DFT results

* a-InGaZnO (In:Ga:Zn = 2:1:2), In atom (neighbours O at 2.11, 2.14, 2.20, 2.23 and 2.37 Å; H at 1.92 Å; nearest metal Zn at 2.96 Å; 1.92 Å from the defect) at an O vacancy holding one H (charge -1; as H on metal; the missing O was bonded to 3 In and 1 Ga; nearest metals Ga at 1.8 Å, In at 2.2 Å, In at 2.4 Å, In at 2.5 Å and Ga at 3.4 Å): HSE06 on r2SCAN geometries (remark: such values missed their lab check, which had only other elements; a learned potential made the glass; it may ionize in a larger cell; metals trap two of the electrons, and in HSE06 such forms are almost never as stable as charge +1) quadrupole coupling constant C_Q of ¹¹⁵In 236 MHz, asymmetry parameter of the nuclear quadrupole interaction 0.28
* amorphous In-Ga mixed oxide with a molar In-to-Ga ratio of 2:1, In atom (with a share of the trapped electrons; neighbours O at 2.19, 2.22, 2.28 and 2.42 Å; nearest metal Ga at 2.94 Å; 1.74 Å from the defect) at an O vacancy (charge 0; the missing O was bonded to 3 In; nearest metals In at 1.7 Å, In at 2.0 Å, In at 2.2 Å, In at 3.2 Å and In at 3.3 Å): r²SCAN (remark: such values missed their lab check, which had only other elements; a learned potential made the glass) quadrupole coupling constant C_Q of ¹¹⁵In -226 MHz, asymmetry parameter of the nuclear quadrupole interaction 0.72
* amorphous In-Zn mixed oxide with a molar In-to-Zn ratio of 2:1, In atom (bonded to 4 O; 3.48 Å from the defect) at an O vacancy holding two H (charge +2; as one H on metal and a hydroxyl; the missing O was bonded to 4 In; nearest metals In at 1.9 Å, In at 2.4 Å, In at 2.5 Å, In at 2.9 Å and Zn at 3.5 Å): LAK on r2SCAN geometries (remark: such values missed their lab check, which had only other elements; a learned potential made the glass) quadrupole coupling constant C_Q of ¹¹⁵In 360 MHz
* a-InGaZnO (In:Ga:Zn = 5:1:3), In atom (bonded to 5 O; to 6 O without the defect; 2.52 Å from the defect) at an O vacancy (charge +2; the missing O was bonded to 2 In and 2 Zn; nearest metals In at 2.1 Å, Zn at 2.4 Å, In at 2.5 Å, Zn at 2.7 Å and Zn at 2.9 Å): LAK on r2SCAN geometries (remark: such values missed their lab check, which had only other elements; a learned potential made the glass; includes a lasting rearrangement of the glass) quadrupole coupling constant C_Q of ¹¹⁵In 205 MHz